Simulation summary

| crystal | functional | remark | result |
|---|---|---|---|
| CH3C(CH3)(O)NC(CH3)N adsorbed on Cu(111) | rev-vdW-DF2 | this method missed its lab check | formation energy (against CH4(g), NH3(g), H2O(g) and H2(g)) 5.58 eV |
| decomposition of the MoF adsorbate to Mo and F adatoms on silicon-terminated Mo3Si(110) | harmonic transition-state theory on r2SCAN+rVV10//rev-vdW-DF2 | the same calculation in rev-vdW-DF2 missed its lab check on barriers; the saddle has no imaginary mode on a rigid slab; an earlier saddle may be higher | log10 of the forward rate constant in s⁻¹ (200 °C) 0.0; log10 of the forward rate constant in s⁻¹ (300 °C) 2.1; log10 of the forward rate constant in s⁻¹ (400 °C) 3.6; log10 of the backward rate constant in s⁻¹ (300 °C, per site at unit coverages) 6.9 |